Computed values

crystal; symmetry; case; theory; bulk modulus [GPa]
As2Mg; No. 64; with the lattice vectors of MgP2; GGA-PBEsol; 107